Simulation summary

Crystal & Space group & System & Functional & Remark & Result & observed \\
\hline
ZrRuTe & F-43m & - & r2SCAN+rVV10 & - & energy of formation -0.83 eV per atom & - \\
hexagonal K3PtIn & P-6m2 & compare: mixture & BEEF-vdW & - & formation energy in BEEF-vdW -0.206 eV per atom; spread of the formation energy over BEEF-vdW's ensemble 0.135 eV per atom; spread of the energy above the mixture of its competing phases 50 meV per atom; share of the ensemble in which it lies below the mixture of its competing phases 48 % & - \\
IrP2 & P21/c & - & r2SCAN & - & volume 15.3 Å³ per atom & - \\
trigonal Na2YO2F & P-3m1 & - & r2SCAN & - & energy of formation -3.01 eV per atom & - \\
tetragonal ordered Cs0.5Na0.5InTe2 & P4/mcc & - & r2SCAN+rVV10 & - & energy of formation -0.82 eV per atom & - \\
NaLi11Ag6BiSb5 & Pmm2 & - & r2SCAN & - & computed least direct gap 0.32 eV & - \\
monoclinic CaDyTiNbO4N2 & Pm & - & HSE06 & 4f levels left out & computed least direct gap 3.01 eV & - \\
triclinic BeCd2ZnAs8 & P1 & (111) surface & r2SCAN+rVV10 & may be polar & surface energy 0.70 J/m² & - \\
tetragonal Tl4AgGaTe4 & P-42m & - & r2SCAN & - & volume 34.9 Å³ per atom & - \\
monoclinic Cs2CdGeSe4 & C2/c & - & r2SCAN+rVV10 & - & energy of formation -0.99 eV per atom & - \\
cubic Sr3YO4 & Pm-3m & - & r2SCAN & - & least plasma energy over polarisations 3.79 eV; ratio of the second-greatest to the greatest of the three principal plasma energies 1; share of sunlight that a flat surface absorbs 55 %; transmittance of daylight through a film 200 nm thick 23 %; plasmonic quality −ε1/ε2 at 555 nm 0.00; reflectance at 555 nm 9 % & - \\
rhombohedral Zr2Te3 & R-3 & - & r2SCAN+rVV10 & - & net moment 0.00 μB per atom & - \\
Hf2B2N & P63/mmc & - & r2SCAN & - & volume 10.6 Å³ per atom & - \\
ordered scheelite-type Bi3FeMo2O12 & - & - & r2SCAN+U & - & energy of formation -1.74 eV per atom & - \\
orthorhombic Rb2CdZn4As4 & Cmcm & (100) surface & r2SCAN & - & ionization potential 2.82 eV & - \\
tetragonal CuAu2VTe4 & P-42m & - & HSE06 & - & computed least direct gap 1.03 eV & - \\
monoclinic AlSb & Cm & (40-1) surface & r2SCAN+rVV10 & - & surface energy 0.68 J/m² & - \\
CuSbTeSe & P3m1 & - & HSE06 & - & computed band gap 1.05 eV & - \\
cubic Li2IrAg & Fm-3m & - & r2SCAN & - & density 9.92 g/cm³; energy above competing phases 345 meV/atom; cohesive energy 3.19 eV/atom; states at Fermi level 0.49 per eV per atom & - \\
monoclinic LiTiOF & Pc & - & r2SCAN & - & volume 9.7 Å³ per atom & - \\
monoclinic Sr3CuO5 & P2/m & - & r2SCAN+U & - & density 5.24 g/cm³ & - \\
trigonal Sc4TiTaMo4C10 & P-3m1 & (10-16) surface & r2SCAN & - & surface energy 1.67 J/m² & - \\
NbMo6N4 & C2/m & - & r2SCAN & - & volume 11.8 Å³ per atom & - \\
SnGeC6 & P63mc & - & PBEsol & - & density 2.37 g/cm³; energy above competing phases 1368 meV/atom; states at Fermi level 0.14 per eV per atom & - \\
ZnSi2PN5 & P21 & (10-1) surface & r2SCAN & - & surface energy 1.31 J/m² & - \\
orthorhombic Ag2AuPSe4 & Pmn2_1 & - & r2SCAN & - & volume 24.2 Å³ per atom & - \\
Li3B3Te2O12 & Ia-3d & - & HSE06 & - & computed least direct gap 5.18 eV & - \\
trigonal ordered CsBa0.25Sr0.75AsO3 & P3 & - & r2SCAN & - & density 4.65 g/cm³; energy above competing phases -13 meV/atom; cohesive energy 4.52 eV/atom & - \\
monoclinic TaBi7H2 & C2/m & - & PBEsol & - & shear modulus 15 GPa; Young's modulus 40 GPa & - \\
rhombohedral Sn6Ge7Te10S3 & R3 & temperature: 300, bands: hse06, carriers: holes, doping: 19 & phonons at Γ and the response to a field (r2SCAN+rVV10) & - & static permittivity, as AMSET was given it 79.2; polar phonon's effective energy 19 meV & - \\
Mg3GaN & Pm-3m & spin-orbit: if heavy & r2SCAN & - & phonon-limited resistivity at 300 K along the best direction in r2SCAN, with any correction for spin-orbit coupling 13.40 μΩ cm; ratio of the highest to the lowest resistivity by direction in r2SCAN, with any correction for spin-orbit coupling 1.00; phonon-limited resistivity at 77 K by Ziman's formula in r2SCAN, with any correction for spin-orbit coupling 1.64 μΩ cm; rise of the phonon-limited resistivity with temperature at 300 K in r2SCAN, with any correction for spin-orbit coupling 0.396 % per K; Drude lifetime of the electrons at 300 K in r2SCAN, with any correction for spin-orbit coupling 14.6 fs; plasma energy in r2SCAN, with any correction for spin-orbit coupling 5.01 eV & - \\
hexagonal CoS & P6_3mc & - & r2SCAN & - & density 4.22 g/cm³; energy above competing phases 23 meV/atom; cohesive energy 4.33 eV/atom & CoS (P63/mmc): density 5.45 g/cm³ (sulfur-rich CoS1+x, x = 0.04-0.13), cohesive energy 4.1 eV per atom \\